monoclinic ZrO2 in P21/c, Au on Zr's site, charge 0, spin 1/2, about C1 symmetry, nucleus: Zr with 7 O at 2.05 to 2.29 Å, 2.12 Å from the atom with the most spin by PBEsol on HSE06 geometries (remark: this charge is never the stable one; the isotropic part is numerically unsure by about 3 MHz; the isotropic part lacks core polarization) -> isotropic ⁹¹Zr HFCC 8.88 MHz